Simulation summary

| compound | space group | method | Yb 5d partial density of states at the Fermi level per eV per Yb atom | Yb 4f partial density of states at the Fermi level per eV per Yb atom | Co 3d partial density of states at the Fermi level per eV per Co atom | S 3p partial density of states at the Fermi level per eV per S atom |
|---|---|---|---|---|---|---|
| cesium ytterbium cobalt sulfide CsYbCoS₃ | Cmcm, orthorhombic | r2SCAN+rVV10 | 0.023 | 1.97 | 0.39 | 0.21 |